{"compound": "gas-phase dissociative ionization e⁻ + RuEt(CO)2 → RuEt(CO)⁺ (rearranged) + CO + 2 e⁻", "method": "PBE0-D3(BJ)//ωB97X-D3(BJ)", "remark": "not checked against measurements; a ground state's spin is unsure", "thermochemical threshold energy at 0 K [eV]": 9.05}
{"compound": "gas-phase ion-pair dissociation e⁻ + GaOF → GaO⁺ + F⁻ + e⁻", "method": "CCSD(T)//ωB97X-D3(BJ)", "remark": "not checked against measurements", "thermochemical threshold energy at 0 K [eV]": 11.45}
{"compound": "MoOCl⁻ + H dissociation channel of electron attachment to an isolated Mo(O)HCl molecule", "method": "ωB97M-V//ωB97X-D3(BJ)", "remark": "not checked against measurements; a ground state's spin is unsure", "thermochemical threshold energy at 0 K [eV]": 1.41}
{"compound": "e + TiOCl → O + TiCl+ + 2e (dissociative ionization, gas phase)", "method": "r2SCAN-D4//ωB97X-D3(BJ)", "remark": "not checked against measurements", "thermochemical threshold energy at 0 K [eV]": 14.24}
{"compound": "gas-phase ion-pair dissociation e⁻ + GeClBr3 → GeBr3⁺ + Cl⁻ + e⁻", "method": "CCSD(T)//ωB97X-D3(BJ)", "remark": "not checked against measurements", "thermochemical threshold energy at 0 K [eV]": 8.23}
{"compound": "dissociative attachment process e + SnCl3(NCO) → Cl⁻ + SnCl2(NCO) in the gas phase", "method": "r2SCAN-D4//ωB97X-D3(BJ)", "remark": "not checked against measurements", "thermochemical threshold energy at 0 K [eV]": -0.09}
{"compound": "the gas-phase dissociative electron attachment e⁻ + ZrOBr → ZrBr⁻ + O", "method": "ωB97M-V//ωB97X-D3(BJ)", "remark": "not checked against measurements", "thermochemical threshold energy at 0 K [eV]": 6.60}
{"compound": "gas-phase ion-pair dissociation e⁻ + MoCl(CO)2 → Mo(CO)2⁺ + Cl⁻ + e⁻", "method": "ωB97M-V//ωB97X-D3(BJ)", "remark": "not checked against measurements; a ground state's spin is unsure", "thermochemical threshold energy at 0 K [eV]": 7.50}
{"compound": "gas-phase ion-pair formation e⁻ + Ru(CO)4(NMe3) → Ru(CO)4⁻ + NMe3⁺ + e⁻", "method": "r2SCAN-D4//ωB97X-D3(BJ)", "remark": "not checked against measurements", "thermochemical threshold energy at 0 K [eV]": 6.45}
{"compound": "gas-phase dissociative electron attachment e⁻ + SiI(NMe2) → Si(NMe2)⁻ + I", "method": "PBE0-D3(BJ)//ωB97X-D3(BJ)", "remark": "not checked against measurements; a ground state's spin is unsure", "thermochemical threshold energy at 0 K [eV]": 2.81}
{"compound": "gas-phase dissociative ionization e⁻ + SiMe2I2 → SiMe2I⁺ + I + 2 e⁻", "method": "PBE0-D3(BJ)//ωB97X-D3(BJ)", "remark": "not checked against measurements", "thermochemical threshold energy at 0 K [eV]": 9.93}
{"compound": "the gas-phase dissociative electron attachment e⁻ + W(NtBu)2(NMe2) → W(NtBu)2⁻ + NMe2", "method": "r2SCAN-D4//ωB97X-D3(BJ)", "remark": "not checked against measurements", "thermochemical threshold energy at 0 K [eV]": 2.61}
{"compound": "dissociative attachment process e + BFI → I⁻ + BF in the gas phase", "method": "r2SCAN-D4//ωB97X-D3(BJ)", "remark": "not checked against measurements", "thermochemical threshold energy at 0 K [eV]": -1.26}
{"compound": "dissociative (e,2e) reaction of gas-phase C3H6 leading to neutral CH3CHCH and the H⁺ ion", "system": "parent molecule: propene", "method": "CCSD(T)//ωB97X-D3(BJ)", "thermochemical threshold energy at 0 K [eV]": 18.33}
{"compound": "gas-phase ion-pair formation e⁻ + MoCl4(OiPr) → MoCl3(OiPr)⁺ + Cl⁻ + e⁻", "method": "B2GP-PLYP-D3(BJ)//ωB97X-D3(BJ)", "remark": "not checked against measurements", "thermochemical threshold energy at 0 K [eV]": 6.68}
{"compound": "the gas-phase dissociative electron attachment e⁻ + c-C4HF7 → c-C4F7 + H⁻", "system": "parent molecule: heptafluorocyclobutane", "method": "PBE0-D3(BJ)//ωB97X-D3(BJ)", "remark": "not checked against measurements", "thermochemical threshold energy at 0 K [eV]": 3.41}